diamond cubic Si (space group Fd$\bar{3}$m)
functional: PBEsol
lattice constant a: 5.431 Å
density: 2.329 g/cm³
mean distance to the nearest neighbour: 2.352 Å
mean distance from Si to its 4 nearest neighbours: 2.352 Å
measured: a = 5.43 Å (face-centred cubic), density 2.33 g/cm³ (diamond type)

hexagonal HfCoGa (space group P$\bar{6}$2m)
functional: PBEsol
lattice constant a: 6.873 Å
lattice constant c: 3.268 Å
density: 11.45 g/cm³
mean distance to the nearest neighbour: 2.541 Å
shortest distance between two atoms: 2.441 Å